Computed values

| compound | space group | functional | S* adsorption energy ΔE_ads (hybrid DFT, HSE06+D4) [eV] |
|---|---|---|---|
| tricopper arsenide(101) surface | I4/mmm, tetragonal | the study of adsorption in HSE06+D4 (starting from r²SCAN's structures) | -0.54 |